First-principles data

- H* + Ru(C₂H₅)Cl(CO)₃* → C₂H₆* + RuCl(CO)₃* on Al-terminated RuAl(100): optB88-vdW//rev-vdW-DF2 (remark: the same calculation in rev-vdW-DF2 missed its lab check; a much lower path may exist) ETS − EIS, with the reactants adsorbed separately as the initial state 1.68 eV
- zinc-blende SiGe (F-43m), Cu-on-Si substitution, an ordered alloy, charge 0, spin 1/2, about Cs symmetry, nucleus: Si with 4 Ge at 2.40 to 2.41 Å, 5.99 Å from the atom with the most spin: PBEsol on HSE06 geometries (remark: not the lowest state that a search found; not HSE06's ground state; probably depends on the cell's size; a mean over unlike nuclei or directions; sensitive to the k-mesh; rough, as it's sensitive to the k-mesh; the isotropic part lacks core polarization) Si-29 contact hyperfine constant -18.6 MHz, ²⁹Si anisotropic hyperfine parameter b (with A∥ = a + 2b) -4.67 MHz
- amorphous RuO₂ film on Ru(0001) bearing 3.8 OH/nm² (model of the native oxide on Ru), reaction O-H* + RuO4 → O* and (RuO4·H)*, simulation cell cross-section 1.57 nm²: r2SCAN+rVV10 (remark: this method missed its lab check on barriers; a structure isn't fully relaxed; includes a rearrangement of the surface; its electronic state is in doubt; one patch of a glass that a learned potential made; other bonds change too) activation energy Ea referenced to the adsorbed state 1.01 eV
- CNH adsorbed on the N-terminated (10-11) surface of ε-TaN: optB88-vdW//rev-vdW-DF2 (remark: the same calculation in rev-vdW-DF2 missed its lab check) ΔE_form with CH₄, NH₃ and H₂ gases as the energy reference 0.54 eV
- a-HfO₂ (6.7 F/nm²), band of the Hf-F stretch of F bonded to two Hf (mixed with the skeletal bend at Hf bonded to four F and three O; 2 modes per cell), supercell cross-section 1.2 nm²: r2SCAN+rVV10 (remark: not checked against measurements; one small patch, and a learned potential made the glass; less sure, as it couples to atoms that were held) IR intensity per cell with the field normal to the surface 54 km/mol
- low-density amorphous structure of InGaZnO₄ at 5.53 grams per cubic centimetre, Zn atom (bonded to 5 O; to 4 O without the defect; 2.91 Å from the defect) at interstitial H (charge +1; as a hydroxyl; nearest metals Ga at 2.3 Å, Zn at 2.6 Å, Zn at 2.9 Å, Zn at 3.6 Å and Zn at 3.6 Å): HSE06 on r2SCAN geometries (remark: such values missed their lab check; a learned potential made the glass; includes a lasting rearrangement of the glass) C_Q(⁶⁷Zn) -27.6 MHz
- alpha-Al₂O₃, Ar in an interstitial position: r2SCAN with HSE06 band edges (remark: the carriers may be the host's own; a lower state may be missing; a charge may not be stable; a further charge may be stable) lowest stable defect charge state -2 e
- a-Si₃N₄ surface at coverages of 4.3 nm⁻² for NH₂ and 4.3 nm⁻² for NH, Al atom (bonded to 3 C, and to N of the surface) of intact adsorbed AlEt3, areal coverage of 0.86 per square nanometer: PBEsol ΔSCF on r2SCAN+rVV10 geometries (remark: its lab check passed, but had no case like this; one small patch, and a learned potential made the glass; the surface is metastable, as it has a lower form; its calibration, in a metal, may not carry over) Al 2p3/2 XPS binding energy referred to the vacuum level of the surface before adsorption and calibrated to a single measured peak 75.65 eV
- an isolated pair of neutral P and Pb atoms, lowest electronic state found, head-on collision, by centre-of-mass energy: scalar-relativistic CCSD(T) (remark: not checked against measurements) r_min(E = 300 eV) 0.847 Å, r_min(E = 1000 eV) 0.604 Å
- monoclinic (P21/c) ZrO2 with uncompensated vacancies on 1.56% of the O sites, clamped to the polar phase's (001) plane at -2% biaxial strain, in its own lowest orientation, Zr32O63 cell: r2SCAN+rVV10 (remark: not checked against measurements) mean static k value at fixed strain 18.9, out-of-plane static dielectric constant (constant strain, long axis parallel to the film normal, twofold axis perpendicular to it) 16.0, one third of the trace of the optical dielectric tensor 5.12, smallest principal value of εr^S (static) 15.7, middle eigenvalue of the static dielectric tensor at fixed strain 19.9, largest principal static εr at constant strain 21.1
- gaseous IrO2I⁺, doublet, cation of: iododioxoiridium: ωB97X-D3(BJ) Hirshfeld charge on Ir 0.66 e, Hirshfeld charge q(O) per atom -0.10 e, Hirshfeld charge on I 0.54 e, integrated spin density on the Ir atom (Hirshfeld partitioning) 0.22, per-atom O Hirshfeld spin population 0.04, integrated spin density on the I atom (Hirshfeld partitioning) 0.69
- Ru(0001) (clean surface), reaction SiMe3Cl → C3H8ClSi* + H* (by C-H scission; SiMe3Cl = chlorotrimethylsilane), simulation cell cross-section 1.01 nm²: RPBE//r2SCAN+rVV10 (remark: r2SCAN+rVV10 missed its lab check on barriers) activation energy Ea referenced to the adsorbed state 0.97 eV, transition-state energy relative to the separated reactants 1.31 eV
- bare Ir(111), Al atom (bonded to 3 Cl, and to Ir of the surface) of intact adsorbed AlCl3, coverage 0.98 per nm²: r2SCAN ΔSCF on r2SCAN+rVV10 geometries (remark: its lab check passed, but had no case like this; its calibration, in a metal, may not carry over) Al 2p3/2 BE (vs. EF, one-point calibration to experiment) 73.53 eV
- interstitial hydrogen near the interfaces of a ZrO₂/SiO₂ bilayer dielectric on Si(001), 1.7 Å into the amorphous SiO2 from interface 1, the upper (001) face of Si against SiO2, bonded to 1 O at charge +1, bonded to 1 Si at charge -1: HSE06 hybrid DFT (remark: one site in one model; this method missed its lab check) isotropic H-1 hyperfine coupling constant of the atom with the largest spin density, charge state 0 1454.5 MHz
- gaseous CHF2Br, name: bromodifluoromethane: ωB97M-V without VV10//ωB97X-D3(BJ) molecular dipole moment 1.38 D, mean electronic polarisability at zero frequency 5.73 Å3
- gas-phase reaction Fe(triaz)2 → Fe(triaz) + triaz, triaz: 1,3-diisopropyltriazenido: a collision-limit estimate on ωB97M(2)//PBE0-D3(BJ) (remark: not checked against measurements; a ground state's spin is unsure) log10 of an upper bound on the high-pressure rate constant in s⁻¹ at 200 °C -26.0, log10 of an upper bound on the high-pressure rate constant in s⁻¹ at 300 °C -18.0, log10 of an upper bound on the high-pressure rate constant in s⁻¹ at 400 °C -12.3
- bare (001) surface of C54-TiSi₂, O atom (bonded to Si and Ti of the surface) of adsorbed atomic O, areal coverage of 0.64 per square nanometer: r2SCAN+rVV10 (remark: the thin slab distorts; the surface is metastable, as it has a lower form) O–Si bond length to the surface 1.67 Å, O–Ti bond length to the surface 1.88 Å, height relative to the topmost heavy atom of the surface before adsorption 1.1 Å
- Al₃Lu (Pm-3m), randomly distributed substitutional Lu on Al sites, c = 5.8/100 per lattice site, or 8% relative to Al sites only: DFT (PBEsol) ρ 6.36 g/cm³, volume change relative to the perfect crystal with the same number of lattice sites (uncertainty at least 0.5 percentage points) 4.8 %
- AlMe2Cl adsorbed on Si(100)-(2×1), with one Br on each dimer atom, coverage 0.85 per nm², intact: RPA+rSE@PBEsol//r2SCAN+rVV10 (remark: not checked against measurements; counts from the monomer, though the vapour can be largely dimers; at best metastable, as a reacted form is lower in r2SCAN+rVV10) electronic adsorption energy ΔE_ads, exothermic negative -0.44 eV
- Co in the Σ = 5 (310) symmetric tilt boundary of fcc Rh, tilt axis [001], on Rh sites, solute coverage 1.09 atoms/nm²: r2SCAN meta-GGA minimum Co-Rh distance 2.39 Å, QTAIM (Bader) atomic charge of the Co solute 0.46 e, dilation normal to the GB plane relative to the clean GB -0.03 Å, magnetic moment of the Co impurity 2.13 μ_B
- protonolysis reaction SiH₂Cl₂(g) + HI(g) → SiHCl₂I(g) + H₂(g): r2SCAN-D4//ωB97X-D3(BJ) enthalpy of reaction at 298 K -67.7 kJ/mol
- gas-phase reaction Li(dmap) → Li + dmap, dmap: 1-dimethylamino-2-propoxo: a collision-limit estimate on ωB97M(2)//PBE0-D3(BJ) (remark: not checked against measurements) log10 of an upper bound on the high-pressure rate constant in s⁻¹ at 200 °C -28.6, log10 of an upper bound on the high-pressure rate constant in s⁻¹ at 300 °C -20.6, log10 of an upper bound on the high-pressure rate constant in s⁻¹ at 400 °C -15.0
- amorphous Ga-Zn oxide (Ga:Zn = 2:1), O atom (bonded to 2 Ga and 2 Zn; 3.81 Å from the defect) at an O vacancy holding one H (charge +1; as H on metal; the missing O was bonded to 2 Ga and 2 Zn; nearest metals Ga at 1.8 Å, Zn at 2.1 Å, Ga at 2.4 Å, Zn at 2.6 Å and Ga at 3.4 Å): LAK on r2SCAN geometries (remark: such values missed their lab check; a learned potential made the glass) ¹⁷O quadrupolar coupling constant C_Q 2.30 MHz
- beta-Ga₂O₃, C-on-O substitution next to a C-on-O substitution, charge -1, at a 3-fold site of O, Ci but nearly C2h symmetry, local vibrational mode: the only one, mainly a stretch of C-C: HSE06 at r2SCAN's lattice (remark: its lab check passed, but had no case like this) harmonic vibrational wavenumber 1164 cm^-1